crystal	case	functional	remark	thermochemical threshold energy at 0 K [eV]
gas-phase dissociative ionization e⁻ + InMe2(SiMe3) → InMe(SiMe3) + CH3⁺ + 2 e⁻	-	r²SCAN-D4//ωB97X-D3(BJ)	not checked against measurements	12.53
gas-phase dissociative electron attachment e⁻ + Cu(acac)2 → Cu(acac)⁻ + acac	acac: acetylacetonato	ωB97M-V//ωB97X-D3(BJ)	not checked against measurements	2.73